r2SCAN+rVV10 gives the (010) 180° domain wall in orthorhombic Pca21 Hf0.5Zr0.5O2 (with the tetragonal pattern reversed and the polar layers shifted by half a cell, cations ordered in planes that alternate along c, at +1% biaxial strain across the polar axis) a Hf mean bond length (domain interior) of 2.154 angstrom, a Zr mean bond length (domain interior) of 2.169 angstrom, a mean bond length of Hf at the wall of 2.153 angstrom, a mean bond length of Zr at the wall of 2.170 angstrom, a mean hafnium bond length at the transition state of the moving domain wall of 2.139 angstrom and a mean zirconium bond length at the transition state of the moving domain wall of 2.188 angstrom.
r2SCAN+rVV10 gives the (010) 180° domain wall in orthorhombic Pca21 HfO2 (0% a-axis and +3% b-axis strain transverse to the polar axis, tetragonal pattern maintained, polar layers in registry) a Hf mean bond length (domain interior) of 2.157 angstrom and a mean bond length of Hf at the wall of 2.173 angstrom.